DFT-LDA gives MnFeCo4Ga2 (P4/mmm) an E_f of -0.23 eV/atom.